Calculated properties

At the HSE06+SOC level, the Hg0.1875Cd0.8125S0.875Se0.125/Hg0.6875Zn0.3125S0.4375Se0.5625 heterojunction, (001) orientation, at the in-plane lattice constant of InP shows a band offset CBM(second layer) − CBM(first layer) of -0.457 eV, a band offset VBM(first layer) − VBM(second layer) of -0.491 eV, a theoretical energy gap of the first layer of 1.612 eV and a theoretical energy gap of the second layer of 0.664 eV. At the HSE06+SOC level, the InGaAs (In content 31.25%)/In0.3125Al0.5Ga0.1875As0.375P0.625 heterojunction, (001) orientation, at the in-plane lattice constant of GaAs shows a band offset CBM(second layer) − CBM(first layer) of 0.507 eV, a band offset VBM(first layer) − VBM(second layer) of 0.669 eV, a theoretical energy gap of the first layer of 0.878 eV and a theoretical energy gap of the second layer of 2.054 eV. At the HSE06+SOC level, the In0.6875Al0.3125As0.5P0.5/InP heterojunction, (001) orientation, at the in-plane lattice constant of InP shows a band offset CBM(second layer) − CBM(first layer) of -0.185 eV, a band offset VBM(first layer) − VBM(second layer) of 0.116 eV, a theoretical energy gap of the first layer of 1.453 eV and a theoretical energy gap of the second layer of 1.384 eV. At the HSE06+SOC level, the InAlAs (In content 6.25%)/Ge heterojunction, (110) orientation, at the in-plane lattice constant of GaAs (remark: this method failed a lab check: barrier for electrons) shows a band offset CBM(second layer) − CBM(first layer) of -0.030 eV. At the a dielectric-dependent hybrid+SOC level, the β-(Al0.75In0.25)2O3/β-(Al0.375Ga0.625)2O3 heterojunction, (−201) orientation, at the in-plane lattice constant of β-Ga2O3 shows a band offset CBM(second layer) − CBM(first layer) of -0.417 eV, a theoretical energy gap of the first layer of 6.107 eV and a theoretical energy gap of the second layer of 5.731 eV. According to a dielectric-dependent hybrid+SOC, the LaYO3/LaSc0.25Lu0.75O3 heterojunction, (001) orientation, at the in-plane lattice constant of LaSc0.25Lu0.75O3 (remark: this method failed a lab check: barrier for electrons) has a band offset CBM(second layer) − CBM(first layer) of -0.157 eV. According to HSE06+SOC, the CdTe/Hg0.5Mg0.5Se0.4375Te0.5625 heterojunction, (001) orientation, at the in-plane lattice constant of CdTe has a band offset CBM(second layer) − CBM(first layer) of -0.467 eV, a band offset VBM(first layer) − VBM(second layer) of 0.187 eV, a theoretical energy gap of the first layer of 1.266 eV and a theoretical energy gap of the second layer of 0.986 eV. At the a dielectric-dependent hybrid+SOC level, the Sr0.5Ca0.5SnO3/SrZr0.75Ti0.25O3 heterojunction, (001) orientation, at the in-plane lattice constant of Sr0.5Ca0.5SnO3 (remark: this method failed a lab check: barrier for electrons) shows a band offset CBM(second layer) − CBM(first layer) of 0.582 eV. At the HSE06+SOC level, the InAs/AlGaSb (Al content 68.75%) heterojunction, (001) orientation, at the in-plane lattice constant of Al0.375Ga0.625Sb shows a band offset CBM(second layer) − CBM(first layer) of 1.421 eV, a band offset VBM(first layer) − VBM(second layer) of -0.289 eV, a theoretical energy gap of the first layer of 0.232 eV and a theoretical energy gap of the second layer of 1.364 eV. According to HSE06+SOC, the In0.625Ga0.375As0.0625P0.9375/InGaP (In content 43.75%) heterojunction, (001) orientation, at the in-plane lattice constant of GaAs has a band offset CBM(second layer) − CBM(first layer) of 0.194 eV, a band offset VBM(first layer) − VBM(second layer) of 0.091 eV, a theoretical energy gap of the first layer of 1.670 eV and a theoretical energy gap of the second layer of 1.955 eV. According to HSE06+SOC, the SiGe (Ge content 18.75%)/SiGe (Ge content 50%) heterojunction, (001) orientation, at the in-plane lattice constant of Si0.5Ge0.5 has a band offset CBM(second layer) − CBM(first layer) of 0.295 eV, a band offset VBM(first layer) − VBM(second layer) of -0.176 eV, a theoretical energy gap of the first layer of 0.849 eV and a theoretical energy gap of the second layer of 0.968 eV. At the a dielectric-dependent hybrid+SOC level, the LaYO3/Ca0.5Pb0.5ZrO3 heterojunction, (001) orientation, at the in-plane lattice constant of BaSnO3 (remark: this method failed a lab check: barrier for electrons) shows a band offset CBM(second layer) − CBM(first layer) of -1.600 eV.